When the process Mo(NH)F6(a) → Mo(HF)NF5(a) on a β-Mo2N(001) slab terminated by Mo/N is calculated with r2SCAN+rVV10//rev-vdW-DF2 (remark: the same calculation in rev-vdW-DF2 missed its lab check; may include the slab's own magnetism; a reactant or product has no intact minimum; further bonds break past the saddle), the activation barrier from the adsorbed reactant is 1.02 eV.
We ran r2SCAN+rVV10//rev-vdW-DF2 on the dissociation of BOC(CH3)(CHC(CH3)(O))* into acac* and B* on Ir(111) (acac: acetylacetonate) (remark: the same calculation in rev-vdW-DF2 missed its lab check) and found that its activation barrier from the adsorbed reactant is 1.75 eV.